First-principles data

[GGA-PBEsol] SnBi2Se2Te2 (I-4m2): energy of formation = -0.19 eV/atom
[r²SCAN] ordered NiGeTe0.5Se0.5 (P2_1): energy of formation = -0.19 eV/atom
[optB88-vdW] CaLiSb2 (I4/mmm) (remark: doubtful: it includes the strain energy of another functional's geometry): energy of formation = -0.66 eV/atom
[PET-OMat-S (machine-learned potential)] Cd4N2Se (Cmcm): energy of formation = 0.29 eV/atom